ordered CdMnS<sub>0.5</sub>Se<sub>1.5</sub> (space group P1), -1.2% [001] uniaxial strain | TPSS | average electron effective mass 0.20 m0
C14H14N4O6 (space group P-1) | rVV10 | average electron effective mass 4.15 m0
BeCN<sub>2</sub> (space group I-42d), (001) biaxial strain, ε<sub>∥</sub> = +1.5%, ε<sub>⊥</sub> = 0 | GLLB-SC (remark: doubtful: the differences between the cells may be largely numerical noise or rounding) | average electron effective mass 0.96 m0
AgHgSI (space group Pmma), (001) biaxial strain, ε<sub>∥</sub> = +2.4%, ε<sub>⊥</sub> = 0 | DFT (PBEsol) (remark: doubtful: it relaxed to a cell whose proportions differ from the given one's by over 8%) | average electron effective mass 0.27 m0